Simulation summary

Crystal; Theory; Remark; Result
magnesium oxide (100) [Fm-3m] deposited on nickel fluoride (100) [P42/mnm]; r2SCAN+rVV10; -; "work of separation W_sep 1.32 J m-2; shortest film–substrate distance 1.96 Å; interfacial dipole energy -0.979 eV"
Fm-3m Pt(111) on Cmcm ZrSi(001), fit 4; r2SCAN+rVV10; -; "work of separation W_sep 4.79 J m-2; shortest film–substrate distance 2.32 Å; CPD 2.23 eV"
dizirconium silicide (211) [I4/mcm] deposited on ruthenium (10-10) [P63/mmc]; r2SCAN+rVV10; -; "work of separation W_sep 5.20 J m-2; shortest film–substrate distance 2.36 Å; CPD -0.781 eV"
P42/mnm MgF2(100) on Fm-3m KBr(100); r2SCAN+rVV10; -; "work of separation W_sep 0.394 J m-2; shortest film–substrate distance 2.50 Å; interfacial dipole energy 1.60 eV"
F-43m ZnS(110) on Pm-3m TlCl(110); r2SCAN+rVV10; -; "work of separation W_sep 0.604 J m-2; shortest film–substrate distance 2.45 Å; interfacial dipole energy 1.32 eV"
ZrNi3 (10-10) [P63/mmc] deposited on LaCu2 (10-11) [P6/mmm]; r2SCAN+rVV10; -; "work of separation W_sep 3.23 J m-2; shortest film–substrate distance 2.38 Å; CPD 1.62 eV"
Pnma YF3(010) on Pm-3m CsPbBr3(100); r2SCAN+rVV10; -; "work of separation W_sep 0.278 J m-2; shortest film–substrate distance 2.59 Å; interfacial dipole energy 0.287 eV"
Ta3B2 (111) [P4/mbm] deposited on CuBS2 (110) [I-42d]; r2SCAN+rVV10; this method failed a lab check: work of separation; work of separation W_sep 2.28 J m-2
sodium yttrium sulfide (10-14) [R-3m] deposited on boron arsenide (110) [F-43m], lattice match 3; r2SCAN+rVV10; -; "work of separation W_sep 0.372 J m-2; shortest film–substrate distance 1.97 Å; interfacial dipole energy -0.840 eV"
HoTl (111) [Pm-3m] deposited on diplatinum silicide (101) [I4/mmm]; r2SCAN+rVV10; -; "work of separation W_sep 3.07 J m-2; shortest film–substrate distance 2.56 Å; CPD -2.03 eV"
AuZn (100) [Pm-3m] deposited on AuSn (10-11) [P63/mmc]; r2SCAN+rVV10; -; "work of separation W_sep 2.29 J m-2; shortest film–substrate distance 2.60 Å; CPD -0.365 eV"
tin (100) [I41/amd] deposited on praseodymium (0001) [P63/mmc]; r2SCAN+rVV10; -; "work of separation W_sep 2.17 J m-2; shortest film–substrate distance 3.06 Å; CPD 0.753 eV"
P212121 BaSiO3(001) on Pnma Sn2S3(001); r2SCAN+rVV10; -; "work of separation W_sep 0.401 J m-2; shortest film–substrate distance 2.13 Å; interfacial dipole energy -1.49 eV"
calcium zirconate (001) [Pnma] deposited on barium zirconate (110) [Pm-3m]; r2SCAN+rVV10; -; "work of separation W_sep 2.99 J m-2; shortest film–substrate distance 2.09 Å; interfacial dipole energy -0.214 eV"
Ni3Sn4 (001) [C2/m] deposited on NdGa2 (10-12) [P6/mmm]; r2SCAN+rVV10; -; "work of separation W_sep 2.01 J m-2; shortest film–substrate distance 2.49 Å; CPD 1.64 eV"
niobium (110) [Im-3m] deposited on ruthenium dioxide (110) [P42/mnm]; r2SCAN+rVV10; -; "work of separation W_sep 4.58 J m-2; shortest film–substrate distance 1.90 Å; CPD -0.676 eV"